Calculated properties

formula & space group & functional & result \\
\hline
Ag$_2$MgGeS$_4$ & I$\bar{4}$ & PBEsol+D3(BJ) & enthalpy of formation -0.6 eV atom⁻¹ \\
strontium nickel silicide SrNiSi & P4/nmm & DFT-PBEsol & K$_0$ 31 GPa \\